Calculated properties

TlSe-type InGaTe2 (space group I4/mcm), neutral Te vacancy, Te-rich / r2SCAN+rVV10 / defect formation enthalpy ΔHf: 2.1 eV
tetragonal Cd1 Se5 Zn4 (space group No. 119), neutral zinc vacancy defect (Vac_Zn), μ_Zn at the Zn-rich limit / r2SCAN+rVV10 / defect formation enthalpy ΔHf: 3.6 eV
triclinic Cu3 Tb8 Te16 (space group No. 1), neutral copper vacancy defect (Vac_Cu), μ_Cu at the Cu-rich limit / r2SCAN+rVV10 / defect formation enthalpy ΔHf: -0.3 eV
cubic Co7 Fe9 (space group No. 221), neutral cobalt vacancy defect (Vac_Co), μ_Co at the Co-rich limit / r²SCAN / defect formation enthalpy ΔHf: 2.1 eV
hexagonal Ba1 Pt1 (space group No. 194), neutral platinum vacancy defect (Vac_Pt), μ_Pt at the Pt-rich limit / r²SCAN / defect formation enthalpy ΔHf: 2.0 eV
Sc3RhO6 (space group Ia-3), neutral O vacancy, O-rich / r²SCAN / defect formation enthalpy ΔHf: 4.5 eV
monoclinic Nd1 O8 Rb1 W2 (space group No. 15), neutral oxygen vacancy defect (Vac_O), μ_O at the O-rich limit / r²SCAN / defect formation enthalpy ΔHf: 5.5 eV
weberite-type La3TaO7 (space group No. 63), neutral oxygen vacancy defect (Vac_O), μ_O at the O-rich limit / HSE06 / defect formation enthalpy ΔHf: 6.3 eV
orthorhombic Bi1 Fe1 Se5 Sr2 (space group No. 62), neutral bismuth vacancy defect (Vac_Bi), μ_Bi at the Bi-rich limit / r2SCAN+rVV10 / defect formation enthalpy ΔHf: 2.1 eV
trigonal Pd3 Sc2 Sn1 (space group No. 164), neutral palladium vacancy defect (Vac_Pd), μ_Pd at the Pd-rich limit / r²SCAN / defect formation enthalpy ΔHf: 1.3 eV
trigonal K2 Mg2 O7 Si2 (space group No. 162), neutral silicon vacancy defect (Vac_Si), μ_Si at the Si-rich limit / r²SCAN / defect formation enthalpy ΔHf: 12.7 eV
trigonal Ca1 O6 Si1 Te1 (space group No. 149), neutral oxygen vacancy defect (Vac_O), μ_O at the O-rich limit / r²SCAN / defect formation enthalpy ΔHf: 3.2 eV